Relaxed structures from a DFT study of these cases:
- Cu on In's site with added H near the interface of amorphous HfO2 on amorphous In2O3
- Cu on In's site near the interface of amorphous HfO2 on amorphous In2O3

They can include metastable forms and reference structures, such as a clean host or a free molecule. Learned potentials proposed many of the starting structures, and made any amorphous part.

A periodic cell (CuHf40In51O158, charge +2), relaxed in r2SCAN:
250
Lattice="11 0 0 0 11 0 0 0 26.2338" pbc="T T T"
O 10.912 9.521 0.032
Hf 5.452 5.54 0.163
Hf 7.746 8.235 0.235
O 5.873 9.529 0.245
O 9.539 7.216 0.285
O 10.988 4.589 0.412
In 9.857 0.26 0.624
O 1.108 0.857 0.561
O 3.83 6.54 0.604
In 1.762 5.747 0.662
O 7.752 0.916 0.759
O 2.741 3.713 0.946
O 2.84 9.704 1.147
In 5.764 0.387 1.394
In 0.793 2.911 1.366
In 4.394 8.356 1.488
O 3.817 1.312 1.586
O 8.677 9.394 1.743
O 6.526 7.455 1.802
O 9.931 2.008 1.893
In 10.68 8.39 1.95
In 7.953 2.876 1.982
O 5.638 4.691 1.953
O 1.448 7.314 2.129
In 2.172 0.172 2.477
In 4.244 3.154 2.56
O 6.118 2.09 2.683
O 8.368 4.766 2.806
O 1.07 4.786 2.881
O 0.213 10.249 3.094
O 5.629 10.212 3.239
O 1.399 1.976 3.263
In 6.662 5.906 3.321
In 7.407 9.078 3.369
O 4.203 7.551 3.461
In 10.186 5.338 3.573
In 2.345 6.503 3.8
O 10.035 7.466 3.801
In 10.327 1.453 3.895
O 8.277 2.015 4.142
O 3.58 4.462 4.081
O 2.678 10.564 4.535
In 6.355 0.934 4.572
In 1.677 3.581 4.621
O 7.16 7.467 4.607
O 4.359 1.871 4.758
O 10.535 3.44 4.824
In 4.178 9.009 4.952
O 7.804 10.382 5.008
In 0.786 9.63 5.056
O 6.498 4.851 5.231
O 2.22 8.07 5.391
O 1.407 5.565 5.534
In 8.319 3.499 5.612
O 9.193 5.454 5.589
O 10.695 0.528 5.695
In 4.842 3.648 5.666
In 9.017 7.501 5.733
In 3.232 0.784 6.234
O 6.609 2.305 6.312
O 5.025 10.488 6.318
O 2.008 2.606 6.482
O 10.337 8.968 6.482
O 4.628 7.686 6.744
In 8.945 10.614 6.673
In 6.148 6.213 6.839
In 10.813 4.91 6.851
In 2.661 6.668 7.034
O 4.264 4.941 7.166
O 7.494 7.932 7.197
O 9.654 3.155 7.428
In 0.346 1.655 7.477
O 1.796 10.893 7.589
In 5.781 9.192 7.878
O 10.032 6.493 8.038
In 6.05 1.396 8.117
O 4.015 1.717 8.119
O 1.558 5.042 8.115
O 10.086 0.21 8.335
O 7.356 10.76 8.285
In 2.962 3.573 8.501
O 7.26 5.335 8.463
In 0.436 9.368 8.495
O 1.724 7.726 8.596
In 8.271 7.228 9.061
O 1.381 2.245 9.337
In 8.726 3.611 9.348
O 4.405 10.174 9.319
O 6.837 2.71 9.4
In 0.521 6.19 9.531
In 2.651 0.506 9.585
O 6.281 8.054 9.559
O 9.634 8.899 9.624
O 4.012 4.505 10.018
In 6.028 4.594 10.027
In 8.791 10.9 9.981
O 10.436 4.478 10.059
O 1.267 10.104 10.362
O 4.296 9.495 10.595
O 9.315 1.851 10.68
Cu 5.107 7.827 10.903
O 8.571 6.818 11.028
In 0.256 2.888 11.122
O 3.438 1.27 11.373
O 7.65 4.176 11.361
O 0.701 7.045 11.413
O 5.777 6.204 11.461
In 9.871 8.22 11.745
In 2 8.748 11.723
O 1.845 4.348 11.791
In 3.733 5.353 11.966
O 3.643 7.451 11.99
O 8.991 10.17 11.971
O 6.668 0.669 12.075
In 7.925 2.349 12.318
In 4.668 10.991 12.386
In 7.84 5.818 12.655
O 0.842 1.602 12.772
O 10.197 3.772 12.907
In 0.318 5.503 12.941
In 2.833 2.558 12.972
O 4.567 3.694 12.995
O 5.619 9.204 13.027
O 0.266 9.081 13.177
O 3.094 9.585 13.301
In 10.472 10.98 13.309
In 7.388 10.145 13.397
O 9.611 6.874 13.461
O 9.189 1.525 13.922
O 7.047 3.1 14.088
O 4.074 5.984 14.164
O 3.881 1.067 14.319
O 1.579 3.904 14.34
Hf 4.357 8.104 14.4
O 6.92 5.68 14.473
Hf 0.014 2.697 14.578
O 0.898 6.455 14.733
O 8.877 9.352 14.708
Hf 5.434 4.197 14.762
In 2.246 10.646 14.829
Hf 10.492 7.979 15.144
O 6.963 0.305 15.162
O 0.472 0.623 15.167
O 6.068 8.117 15.271
Hf 2.52 5.49 15.526
O 9.567 3.636 15.636
O 1.224 8.953 15.645
Hf 7.955 2.179 15.65
O 3.625 3.773 15.886
O 3.884 9.815 15.947
Hf 4.982 0.635 16.166
O 9.22 6.513 16.23
O 3.34 7.276 16.158
O 5.934 2.584 16.297
Hf 7.111 6.792 16.282
O 9.222 0.833 16.62
O 0.862 2.556 16.626
O 5.704 5.332 16.63
Hf 8.191 10.078 16.562
O 9.989 9.098 16.971
Hf 9.36 4.766 17.305
Hf 2.357 8.602 17.288
Hf 0.147 0.872 17.43
O 1.907 5.097 17.396
O 3.599 1.134 17.511
O 8.042 3.224 17.53
O 7.371 8.426 17.484
O 6.305 10.847 17.483
Hf 2.608 3.12 17.628
O 1.439 10.388 17.944
Hf 6.253 4.011 17.996
O 0.846 7.482 18.087
O 7.636 5.653 18.216
O 4.434 3.388 18.546
O 10.665 4.516 18.741
O 8.559 10.235 18.81
O 10.088 1.593 19.038
O 1.526 1.69 18.953
Hf 10.23 8.629 18.959
O 3.248 9.035 19.141
Hf 6.577 9.677 19.079
Hf 1.309 5.838 19.335
Hf 2.945 0.149 19.376
O 5.855 7.872 19.482
O 2.159 3.898 19.625
O 3.249 6.23 19.649
O 9.052 7.3 19.815
O 4.984 10.761 19.868
Hf 0.253 2.974 20.12
O 6.142 4.511 20.072
Hf 7.16 6.432 20.211
Hf 8.96 0.587 20.411
O 10.583 10.012 20.354
Hf 4.112 3.694 20.503
O 7.234 1.809 20.569
O 0.495 7.535 20.575
Hf 4.066 7.684 20.563
O 3.684 1.715 20.777
O 7.207 10.249 21.024
O 0.33 4.976 21.149
O 2.021 10.722 21.202
O 9.603 2.513 21.322
O 8.476 5.166 21.256
Hf 5.647 0.792 21.503
O 5.504 6.654 21.6
Hf 7.498 3.499 21.797
Hf 9.915 6.58 21.829
Hf 0.906 9.137 21.812
O 1.114 2.501 21.968
O 3.22 4.731 21.975
O 7.851 7.602 21.974
O 5.406 2.878 22.115
O 2.795 8.039 22.094
O 9.299 0.163 22.367
O 10.038 8.561 22.662
O 4.297 10.934 22.715
Hf 2.513 1.083 22.793
Hf 8.055 9.582 22.873
Hf 1.332 4.479 22.997
O 6.533 4.772 23.214
O 0.61 6.481 23.207
Hf 10.258 1.798 23.258
Hf 6.615 6.78 23.424
O 6.805 0.307 23.503
O 8.229 2.748 23.47
Hf 4.485 4.393 23.564
O 6.2 8.809 23.647
O 0.832 0.571 23.728
O 3.035 2.821 23.794
O 9.142 6.317 23.893
O 1.198 9.025 23.877
O 10.768 3.676 23.982
Hf 2.675 7.306 24.071
O 4.685 6.38 24.159
O 2.53 5.243 24.461
Hf 5.07 10.306 24.524
Hf 10.485 7.897 24.709
O 3.155 0.422 24.844
O 8.61 9.069 24.812
O 3.574 8.91 24.944
O 9.402 1.129 25.013
Hf 7.47 1.768 25.071
In 9.416 4.755 25.306
O 4.985 3.858 25.468
O 6.929 6.606 25.526
O 5.515 1.138 25.571
O 1.29 7.351 25.619
Hf 1.835 10.088 25.598
In 3.557 2.235 25.837
O 7.888 3.564 26.121

A periodic cell (CuHf40In51O158, charge +1, net moment 1 μB), relaxed in r2SCAN:
250
Lattice="11 0 0 0 11 0 0 0 26.2338" pbc="T T T"
O 10.89 9.496 0.035
Hf 5.398 5.524 0.201
Hf 7.715 8.217 0.237
O 5.86 9.502 0.223
O 9.511 7.186 0.275
O 10.97 4.57 0.389
In 9.821 0.237 0.595
O 1.09 0.829 0.553
O 3.788 6.562 0.602
O 7.73 0.879 0.712
In 1.712 5.747 0.749
O 2.712 3.709 0.978
O 2.815 9.671 1.166
In 5.743 0.372 1.376
In 0.762 2.907 1.384
In 4.404 8.362 1.528
O 3.783 1.29 1.578
O 8.651 9.387 1.707
O 9.915 1.974 1.844
O 6.53 7.427 1.831
In 7.946 2.845 1.999
O 5.535 4.681 1.99
In 10.634 8.395 1.972
O 1.383 7.312 2.212
In 2.14 0.167 2.474
O 6.102 2.056 2.625
In 4.191 3.1 2.667
O 8.289 4.736 2.874
O 0.996 4.783 2.865
O 5.599 10.121 3.148
O 0.189 10.225 3.124
O 1.361 1.968 3.271
In 7.393 8.994 3.347
In 6.567 5.858 3.37
O 4.192 7.507 3.467
In 10.124 5.335 3.627
O 9.769 7.448 3.713
In 2.343 6.453 3.843
In 10.289 1.382 3.862
O 8.259 1.938 4.055
O 3.477 4.492 4.155
In 6.347 0.876 4.543
O 2.665 10.554 4.496
O 4.326 1.952 4.596
In 1.552 3.605 4.649
O 10.397 3.417 4.704
O 6.974 7.437 4.685
In 4.189 9.023 4.907
O 7.888 10.308 4.898
In 0.812 9.648 5.111
O 6.446 4.831 5.285
O 2.23 8.053 5.378
O 1.199 5.596 5.535
In 8.314 3.453 5.561
O 10.687 0.496 5.693
O 9.147 5.476 5.708
In 8.922 7.538 5.682
In 4.813 3.613 5.789
In 3.248 0.854 6.112
O 5.094 10.6 6.061
O 6.674 2.236 6.187
O 1.869 2.572 6.44
O 10.353 8.895 6.479
In 8.96 10.582 6.638
In 6.05 6.373 6.73
O 4.619 7.919 6.796
In 10.737 4.991 7.016
In 2.625 6.718 7.041
O 4.167 5.176 7.086
O 7.554 8.124 7.201
O 9.742 3.103 7.399
In 0.36 1.564 7.511
O 4.232 2.269 7.474
O 1.881 10.864 7.514
In 5.832 9.398 7.785
In 6.04 1.45 8.087
O 1.566 5.05 8.125
O 7.454 10.906 8.082
O 10.057 6.515 8.318
O 10.132 0.092 8.382
In 2.954 3.596 8.441
O 6.846 5.875 8.588
O 1.685 7.697 8.618
In 0.322 9.248 8.557
O 6.954 3.05 8.89
O 4.709 10.89 8.928
In 8.274 7.356 9.056
O 1.571 2.14 9.372
In 8.893 3.338 9.38
In 2.67 0.298 9.494
In 0.7 6.08 9.729
O 6.496 8.905 9.772
O 9.552 8.927 9.804
O 10.513 4.353 9.982
In 6.086 4.571 10.01
In 8.614 10.852 10.028
O 4.102 4.062 10.091
O 1.28 9.998 10.346
O 9.519 1.728 10.704
O 4.13 7.905 10.738
Cu 6.011 7.458 10.933
In 5.36 10.352 10.94
O 6.917 0.77 11.041
In 0.425 2.894 11.155
O 7.957 7.042 11.171
O 7.788 4.027 11.254
O 3.621 0.439 11.371
O 1.669 4.78 11.473
O 0.441 7.187 11.461
O 5.724 5.768 11.769
In 3.681 5.092 11.914
O 3.467 7.324 11.941
In 9.601 8.201 11.86
In 1.806 8.781 11.887
In 7.998 2.183 12.228
O 8.691 10.1 12.239
In 7.838 5.542 12.702
O 5.509 9.159 12.672
O 1.147 1.717 12.79
In 3.252 1.792 12.836
O 10.245 3.754 12.863
O 4.411 3.43 13.032
In 0.286 5.557 12.982
O 0.109 9.029 13.314
O 9.483 6.761 13.457
O 2.939 9.225 13.562
In 7.13 9.716 13.704
In 10.164 10.794 13.668
O 9.235 1.584 13.905
O 6.975 2.917 13.947
O 4.022 5.817 14.042
Hf 4.334 7.86 14.057
O 1.487 4.143 14.299
Hf 0.149 2.716 14.493
O 3.814 0.954 14.633
O 6.933 5.464 14.556
Hf 5.359 4.073 14.731
O 0.856 6.54 14.785
O 6.154 8.061 14.889
O 8.866 9.326 14.85
In 2.275 10.537 14.969
O 6.947 0.233 15.189
O 0.497 0.606 15.154
Hf 10.483 7.949 15.254
Hf 2.491 5.496 15.514
Hf 7.981 2.196 15.591
O 9.604 3.617 15.596
O 1.147 8.967 15.806
O 3.58 3.772 15.888
O 3.366 7.362 15.926
O 9.143 6.514 16.224
Hf 7.049 6.79 16.225
Hf 4.963 0.638 16.32
O 5.939 2.631 16.252
O 3.834 9.917 16.387
O 9.25 0.856 16.58
O 0.92 2.559 16.572
O 5.614 5.385 16.62
Hf 8.201 10.12 16.7
O 9.93 9.034 17.07
Hf 9.351 4.753 17.259
O 7.119 8.492 17.343
Hf 2.44 8.588 17.308
Hf 0.177 0.902 17.425
O 1.926 5.154 17.404
O 8.024 3.248 17.475
O 6.409 0.017 17.615
O 3.642 1.254 17.68
Hf 2.603 3.148 17.652
Hf 6.238 4.07 17.966
O 1.436 10.387 17.982
O 0.854 7.477 18.131
O 7.605 5.683 18.181
O 4.418 3.525 18.541
O 10.654 4.508 18.708
O 8.535 10.166 18.855
O 10.056 1.577 19.02
O 1.482 1.709 18.951
Hf 10.279 8.619 19.032
Hf 6.514 9.688 19.118
O 3.21 9.009 19.214
Hf 2.917 0.147 19.397
Hf 1.295 5.846 19.354
O 5.84 7.865 19.505
O 2.138 3.902 19.633
O 3.236 6.233 19.677
O 9.046 7.297 19.814
O 4.945 10.736 19.909
Hf 0.221 2.98 20.116
O 6.166 4.505 20.071
Hf 7.154 6.426 20.22
Hf 8.937 0.578 20.417
O 10.576 10.034 20.407
Hf 4.106 3.705 20.51
O 7.212 1.797 20.58
O 0.49 7.549 20.625
Hf 4.051 7.673 20.614
O 3.669 1.73 20.772
O 7.177 10.24 21.032
O 0.303 4.982 21.144
O 2.011 10.729 21.221
O 9.579 2.506 21.308
O 8.468 5.165 21.267
Hf 5.629 0.795 21.532
O 5.504 6.629 21.613
Hf 7.476 3.499 21.794
Hf 9.894 6.584 21.855
Hf 0.9 9.155 21.868
O 1.092 2.509 21.961
O 3.202 4.724 21.975
O 7.838 7.601 21.979
O 5.389 2.878 22.121
O 2.778 8.027 22.141
O 9.251 0.169 22.37
O 10.022 8.566 22.688
O 4.265 10.935 22.723
Hf 2.489 1.091 22.805
Hf 8.031 9.575 22.886
Hf 1.309 4.475 23.002
Hf 10.229 1.797 23.25
O 6.515 4.761 23.223
O 0.563 6.46 23.239
Hf 6.614 6.762 23.446
O 6.771 0.303 23.491
O 8.206 2.74 23.462
Hf 4.46 4.394 23.578
O 6.176 8.798 23.64
O 0.792 0.542 23.677
O 3.006 2.821 23.807
O 9.084 6.312 23.894
O 1.183 9.002 23.919
O 10.736 3.674 23.97
Hf 2.662 7.292 24.121
O 4.671 6.376 24.165
O 2.523 5.231 24.447
Hf 5.043 10.295 24.527
Hf 10.464 7.883 24.736
O 3.114 0.42 24.849
O 8.582 9.057 24.819
O 9.38 1.125 24.992
O 3.56 8.908 24.961
Hf 7.441 1.769 25.075
In 9.387 4.755 25.316
O 4.957 3.851 25.477
O 5.483 1.128 25.555
O 6.887 6.577 25.551
Hf 1.825 10.075 25.638
O 1.266 7.317 25.654
In 3.528 2.234 25.866
O 7.867 3.551 26.13

A periodic cell (CuHf40In51O158, charge +1, net moment 1 μB), relaxed in r2SCAN:
250
Lattice="11 0 0 0 11 0 0 0 26.2338" pbc="T T T"
O 10.898 9.504 0.037
Hf 5.438 5.539 0.236
Hf 7.717 8.221 0.219
O 5.868 9.508 0.224
O 9.516 7.184 0.26
O 10.989 4.586 0.405
In 9.844 0.254 0.587
O 1.098 0.834 0.564
O 3.817 6.564 0.613
O 7.749 0.891 0.716
In 1.744 5.759 0.708
O 2.728 3.717 0.987
O 2.832 9.67 1.155
In 5.761 0.373 1.38
In 0.783 2.916 1.391
O 3.798 1.291 1.584
In 4.415 8.365 1.55
O 8.656 9.375 1.703
O 6.523 7.387 1.799
O 9.929 1.99 1.855
In 7.955 2.846 2.007
O 5.553 4.671 2.017
In 10.645 8.384 1.965
O 1.404 7.305 2.197
In 2.157 0.153 2.474
O 6.119 2.051 2.641
In 4.21 3.089 2.679
O 1.013 4.786 2.894
O 8.277 4.707 2.961
O 0.199 10.216 3.123
O 5.62 10.117 3.153
O 1.385 1.961 3.272
In 7.416 8.996 3.337
In 6.545 5.866 3.41
O 4.213 7.487 3.493
In 10.135 5.343 3.64
O 9.801 7.452 3.733
In 2.344 6.445 3.843
In 10.313 1.38 3.86
O 8.268 1.901 4.077
O 3.505 4.46 4.184
O 2.689 10.514 4.491
In 6.353 0.861 4.564
O 4.369 1.907 4.62
O 10.411 3.406 4.716
In 1.564 3.594 4.655
O 7 7.464 4.667
O 7.846 10.28 4.947
In 4.215 8.976 4.97
In 0.813 9.621 5.107
O 6.439 4.819 5.327
O 2.238 8.034 5.394
In 8.321 3.462 5.53
O 1.242 5.573 5.565
O 10.699 0.481 5.683
O 9.175 5.466 5.714
In 8.878 7.514 5.716
In 4.808 3.576 5.815
In 3.241 0.816 6.111
O 5.093 10.548 6.155
O 6.717 2.221 6.259
O 1.874 2.542 6.428
O 10.298 8.89 6.465
In 8.952 10.62 6.628
In 6.057 6.228 6.902
O 4.624 7.817 6.853
In 10.758 4.946 7.029
In 2.639 6.668 7.054
O 4.195 5.099 7.18
O 7.451 7.874 7.315
O 9.691 3.08 7.399
In 0.369 1.559 7.509
O 4.224 2.23 7.485
O 1.875 10.834 7.489
In 5.782 9.28 7.937
In 6.002 1.326 8.058
O 1.592 5 8.143
O 7.452 10.77 8.16
O 10.132 0.081 8.339
O 10.1 6.473 8.31
In 2.976 3.554 8.513
In 0.288 9.177 8.505
O 7.081 5.407 8.61
O 1.67 7.663 8.588
O 4.702 10.856 9.03
In 8.293 7.143 9.124
In 8.803 3.35 9.343
O 1.543 2.12 9.37
O 6.888 2.553 9.395
In 2.617 0.25 9.487
In 0.736 6.055 9.741
O 9.529 8.804 9.722
O 10.5 4.314 9.923
O 6.419 8.787 9.916
In 8.738 10.775 9.971
In 6.073 4.367 10.144
O 4.074 3.95 10.213
O 1.065 10.097 10.282
O 3.577 8.553 10.633
O 9.388 1.684 10.692
O 4.131 7.209 10.811
In 0.345 2.905 11.149
Cu 6.059 7.287 11.07
In 5.136 10.132 11.083
O 8.028 6.944 11.231
O 7.876 4.002 11.284
O 3.422 0.337 11.448
O 1.708 4.854 11.473
O 0.517 7.228 11.452
In 9.648 8.188 11.839
In 1.818 8.898 11.774
O 6.569 0.511 11.947
In 3.706 5.254 11.946
O 5.805 5.593 11.87
O 8.836 10.124 12.055
In 7.859 2.139 12.211
O 1.12 1.79 12.753
In 3.261 1.896 12.752
In 8.008 5.432 12.806
O 5.541 8.918 12.846
O 10.24 3.878 12.871
In 0.377 5.624 13.01
O 4.342 3.554 13.114
O 0.172 9.111 13.289
In 7.131 10.036 13.447
O 9.573 6.813 13.484
O 2.944 8.986 13.499
In 10.177 10.863 13.582
O 9.208 1.636 13.848
O 7.035 3.141 13.947
O 4.03 6.067 14.091
O 1.504 4.175 14.307
O 3.724 0.948 14.533
Hf 0.153 2.759 14.479
O 6.96 5.649 14.581
Hf 4.424 8.104 14.553
Hf 5.393 4.215 14.736
O 8.841 9.421 14.706
In 2.217 10.48 14.747
O 0.882 6.596 14.828
O 6.929 0.35 15.121
O 0.496 0.634 15.091
Hf 10.479 8.011 15.21
O 6.272 8.296 15.274
Hf 2.494 5.539 15.545
Hf 7.971 2.228 15.558
O 9.618 3.635 15.59
O 1.169 9.002 15.779
O 3.603 3.842 15.904
O 3.895 9.768 16.022
Hf 4.929 0.647 16.183
O 5.917 2.639 16.199
O 3.39 7.269 16.25
O 9.215 6.534 16.255
Hf 7.129 6.819 16.323
O 9.202 0.841 16.543
O 0.913 2.553 16.55
O 5.656 5.394 16.642
Hf 8.118 10.101 16.57
O 9.936 9.132 16.984
Hf 9.371 4.75 17.26
Hf 2.368 8.624 17.344
Hf 0.146 0.894 17.38
O 8.015 3.246 17.445
O 1.847 5.114 17.398
O 6.29 10.839 17.475
O 3.614 1.158 17.571
Hf 2.598 3.156 17.626
O 7.392 8.427 17.569
Hf 6.235 4.047 17.962
O 1.414 10.418 17.989
O 0.819 7.51 18.11
O 7.639 5.653 18.206
O 4.429 3.417 18.538
O 10.64 4.51 18.732
O 8.531 10.29 18.805
O 1.506 1.733 18.922
O 10.078 1.605 18.998
Hf 10.203 8.657 18.966
Hf 6.56 9.698 19.103
O 3.226 9.071 19.19
Hf 1.276 5.859 19.344
Hf 2.926 0.187 19.395
O 5.826 7.897 19.5
O 2.151 3.926 19.624
O 3.212 6.271 19.637
O 9.041 7.316 19.826
O 4.973 10.792 19.878
Hf 0.242 2.987 20.107
O 6.133 4.529 20.05
Hf 7.147 6.449 20.203
Hf 8.951 0.612 20.401
O 10.551 10.031 20.366
Hf 4.106 3.712 20.504
O 7.219 1.827 20.568
O 0.476 7.559 20.593
Hf 4.045 7.694 20.585
O 3.659 1.742 20.783
O 7.196 10.267 21.03
O 0.309 4.996 21.141
O 1.989 10.754 21.215
O 9.595 2.525 21.299
O 8.454 5.184 21.256
Hf 5.638 0.81 21.517
O 5.491 6.65 21.59
Hf 7.474 3.519 21.796
Hf 9.891 6.6 21.836
Hf 0.886 9.161 21.828
O 1.101 2.526 21.965
O 3.206 4.742 21.972
O 7.829 7.618 21.973
O 5.392 2.894 22.11
O 2.772 8.058 22.107
O 9.278 0.185 22.363
O 10.019 8.578 22.668
O 4.277 10.953 22.718
Hf 2.496 1.105 22.809
Hf 8.042 9.598 22.875
Hf 1.312 4.496 22.996
Hf 10.241 1.819 23.247
O 6.507 4.782 23.214
O 0.59 6.492 23.215
Hf 6.588 6.789 23.424
O 6.787 0.323 23.497
O 8.212 2.763 23.459
Hf 4.459 4.416 23.583
O 6.184 8.824 23.637
O 0.807 0.589 23.716
O 3.024 2.835 23.811
O 9.118 6.327 23.884
O 1.177 9.035 23.891
O 10.742 3.701 23.972
O 4.651 6.411 24.125
Hf 2.658 7.315 24.083
O 2.517 5.25 24.456
Hf 5.051 10.316 24.525
Hf 10.472 7.9 24.716
O 8.595 9.07 24.812
O 3.133 0.435 24.857
O 3.559 8.926 24.931
O 9.39 1.149 24.992
Hf 7.455 1.79 25.075
In 9.405 4.786 25.326
O 4.969 3.887 25.487
O 6.891 6.591 25.52
O 5.5 1.148 25.564
O 1.28 7.351 25.637
Hf 1.833 10.082 25.622
In 3.551 2.25 25.87
O 7.883 3.575 26.144

A periodic cell (CuHf40In51O158, charge +1, net moment 1 μB), relaxed in r2SCAN:
250
Lattice="11 0 0 0 11 0 0 0 26.2338" pbc="T T T"
O 10.9 9.501 0.034
Hf 5.393 5.525 0.196
Hf 7.722 8.221 0.24
O 5.858 9.507 0.236
O 9.517 7.197 0.287
O 10.973 4.575 0.394
In 9.829 0.24 0.604
O 1.096 0.838 0.557
O 3.793 6.568 0.624
O 7.736 0.89 0.725
In 1.715 5.756 0.756
O 2.722 3.717 0.979
O 2.824 9.681 1.152
In 5.751 0.379 1.388
In 0.772 2.908 1.375
In 4.404 8.37 1.545
O 3.794 1.3 1.584
O 8.661 9.406 1.708
O 6.545 7.451 1.849
O 9.921 1.985 1.858
In 7.95 2.854 2.003
O 5.552 4.697 1.992
In 10.644 8.401 1.969
O 1.404 7.33 2.219
In 2.152 0.166 2.471
O 6.112 2.069 2.642
In 4.209 3.111 2.665
O 1.007 4.799 2.864
O 8.279 4.718 2.952
O 0.2 10.23 3.122
O 5.615 10.151 3.182
O 1.375 1.974 3.267
In 6.555 5.894 3.387
In 7.412 9.02 3.351
O 4.22 7.527 3.499
In 10.136 5.362 3.627
O 9.791 7.469 3.726
In 10.307 1.404 3.872
In 2.363 6.473 3.852
O 8.266 1.928 4.082
O 3.497 4.501 4.158
O 2.68 10.545 4.5
In 6.341 0.892 4.571
O 4.334 1.957 4.612
In 1.571 3.612 4.635
O 10.416 3.439 4.717
O 7.001 7.478 4.699
O 7.858 10.312 4.942
In 4.228 9.031 4.97
In 0.815 9.631 5.098
O 6.43 4.863 5.292
O 2.257 8.062 5.4
In 8.301 3.502 5.512
O 1.242 5.596 5.539
O 10.712 0.497 5.688
O 9.167 5.489 5.704
In 8.902 7.54 5.713
In 4.798 3.631 5.797
In 3.217 0.86 6.111
O 6.673 2.298 6.228
O 5.086 10.625 6.154
O 1.839 2.57 6.431
O 10.32 8.909 6.462
In 8.975 10.629 6.629
In 6.074 6.323 6.827
O 4.651 7.911 6.867
In 10.769 4.926 6.984
O 4.206 5.177 7.144
In 2.646 6.712 7.056
O 7.481 7.973 7.326
O 9.682 3.084 7.387
In 0.349 1.564 7.526
O 4.198 2.28 7.473
O 1.875 10.871 7.534
In 5.981 1.4 8.032
In 5.813 9.364 7.952
O 1.594 5.02 8.118
O 7.443 10.886 8.074
O 10.156 6.479 8.245
O 10.121 0.083 8.384
In 2.96 3.578 8.509
O 7.074 5.505 8.546
In 0.32 9.233 8.537
O 1.687 7.699 8.596
O 4.701 10.897 9.045
In 8.384 7.143 9.057
O 6.856 2.67 9.334
In 8.793 3.351 9.334
O 1.532 2.136 9.383
In 2.641 0.29 9.526
In 0.757 6.052 9.722
O 9.568 8.817 9.711
O 10.464 4.343 9.92
O 6.63 9.159 9.971
In 8.564 10.741 9.981
In 6.055 4.484 10.075
O 4.063 4.061 10.169
O 1.232 9.999 10.359
O 4.304 8.116 10.482
O 9.373 1.694 10.668
Cu 6.097 7.567 10.947
In 0.343 2.899 11.115
O 7.984 7.053 11.144
O 3.241 7.282 11.072
In 5.192 10.311 11.155
O 7.804 4.106 11.294
O 3.514 0.525 11.438
O 1.664 4.749 11.493
O 0.415 7.122 11.456
O 5.712 5.855 11.689
In 9.641 8.188 11.829
In 1.831 8.688 11.814
O 6.762 0.59 11.865
In 3.672 5.285 11.937
O 8.953 10.152 12.038
In 7.989 2.274 12.263
O 1.016 1.616 12.726
In 7.773 5.626 12.725
In 3.181 1.968 12.842
O 10.23 3.709 12.847
O 5.598 9.077 12.908
In 0.254 5.521 12.988
O 4.369 3.589 13.086
O 0.173 9.066 13.281
In 10.461 10.996 13.261
O 9.482 6.771 13.438
O 3.002 9.091 13.445
In 7.27 10.144 13.422
O 9.206 1.53 13.894
O 7.028 3.115 14.003
O 3.972 6.079 14.06
O 1.497 4.07 14.272
Hf 0.111 2.697 14.527
O 6.832 5.672 14.541
Hf 4.424 8.11 14.545
O 3.701 0.981 14.575
O 8.804 9.328 14.719
Hf 5.377 4.17 14.774
O 0.816 6.526 14.766
In 2.224 10.465 14.785
O 6.922 0.335 15.144
O 0.492 0.592 15.096
Hf 10.447 8.025 15.174
O 6.215 8.253 15.334
Hf 2.451 5.518 15.499
Hf 7.964 2.178 15.586
O 9.611 3.609 15.593
O 1.179 8.931 15.752
O 3.581 3.829 15.889
O 3.885 9.743 16.022
Hf 4.933 0.614 16.2
O 5.906 2.597 16.241
O 9.189 6.499 16.233
O 3.366 7.235 16.223
Hf 7.114 6.792 16.333
O 9.193 0.806 16.581
O 0.89 2.516 16.574
Hf 8.13 10.055 16.554
O 5.668 5.339 16.66
O 9.955 9.113 16.982
Hf 9.367 4.733 17.266
Hf 2.354 8.572 17.346
Hf 0.135 0.846 17.391
O 1.826 5.09 17.374
O 8.025 3.217 17.456
O 6.289 10.787 17.48
O 3.62 1.134 17.586
Hf 2.585 3.135 17.622
O 7.417 8.384 17.582
Hf 6.245 4.006 17.988
O 1.432 10.382 17.962
O 0.804 7.478 18.118
O 7.64 5.62 18.224
O 4.417 3.406 18.532
O 10.631 4.482 18.738
O 8.538 10.245 18.819
O 1.502 1.693 18.93
O 10.076 1.568 19.011
Hf 10.186 8.624 18.971
Hf 6.566 9.656 19.104
O 3.218 9.031 19.192
Hf 1.267 5.827 19.342
Hf 2.927 0.148 19.39
O 5.821 7.856 19.503
O 2.142 3.895 19.612
O 3.203 6.244 19.633
O 9.034 7.282 19.841
O 4.973 10.749 19.88
Hf 0.237 2.952 20.108
O 6.128 4.495 20.068
Hf 7.14 6.417 20.222
Hf 8.948 0.577 20.407
O 10.558 9.997 20.365
Hf 4.1 3.672 20.499
O 7.216 1.796 20.566
O 0.47 7.523 20.6
Hf 4.039 7.66 20.591
O 3.661 1.705 20.779
O 7.193 10.235 21.036
O 0.309 4.964 21.143
O 1.991 10.716 21.218
O 9.59 2.493 21.307
O 8.453 5.151 21.267
Hf 5.637 0.774 21.515
O 5.485 6.627 21.613
Hf 7.473 3.485 21.801
Hf 9.888 6.571 21.843
Hf 0.884 9.126 21.831
O 1.099 2.489 21.962
O 3.204 4.711 21.957
O 7.824 7.588 21.984
O 5.39 2.862 22.113
O 2.767 8.015 22.119
O 9.28 0.151 22.366
O 10.016 8.549 22.675
O 4.276 10.921 22.718
Hf 2.497 1.074 22.805
Hf 8.038 9.569 22.883
Hf 1.312 4.466 22.992
O 6.51 4.755 23.221
O 0.567 6.455 23.228
Hf 10.24 1.782 23.252
Hf 6.603 6.76 23.449
O 6.785 0.296 23.498
O 8.216 2.739 23.466
Hf 4.456 4.389 23.568
O 0.811 0.554 23.724
O 6.184 8.795 23.652
O 3.015 2.813 23.801
O 9.09 6.306 23.901
O 1.173 9 23.899
O 10.745 3.664 23.969
Hf 2.653 7.29 24.103
O 4.666 6.374 24.17
O 2.526 5.228 24.432
Hf 5.05 10.294 24.531
Hf 10.465 7.878 24.729
O 8.592 9.054 24.819
O 3.136 0.421 24.851
O 3.554 8.908 24.942
O 9.385 1.119 24.997
Hf 7.448 1.764 25.078
In 9.398 4.739 25.303
O 4.959 3.852 25.472
O 5.495 1.129 25.562
O 6.883 6.584 25.559
O 1.267 7.313 25.646
Hf 1.824 10.082 25.613
In 3.537 2.236 25.865
O 7.877 3.551 26.136
